DFT results

| Crystal | Symmetry | System | Functional | Remark | Substitution energy [eV] |
|---|---|---|---|---|---|
| KCd₂F₅ | No. 71 | O at the F position (3-fold site), 1 in 20 | DFT-LDA | doubtful: it includes the strain energy of another functional's geometry | 3.91 |
| α-UH₂O₄ | - | Nb at the U position, 1 in 8 | DFT (PBEsol) | - | 5.35 |
| rocksalt ZnO | - | Zr at the Zn position, 1 in 27 | PET-OMat-S+D3(BJ) (machine-learned potential) | - | -2.55 |
| Al₅NAs₃Sb | No. 8 | Te at the As position (site 1 of 3), 1 in 18 | MACE-MPA-0 (machine-learned potential) | - | 0.15 |